PBEsol gives a neutral vacancy on the silicon sublattice (V_Si) (site 5 of 5) in trigonal SnSi11 (P31m) (36-atom simulation cell, Si-rich chemical potentials) (remark: doubtful) a defect formation energy of 3.26 eV.
PBEsol gives copper-site scandium (Sc_Cu) in cubic Pt7Cu (Fm-3m) (1/4 substitution) (remark: doubtful) a density of states within about 0.4 eV of the Fermi level of 1.073 states/eV per atom.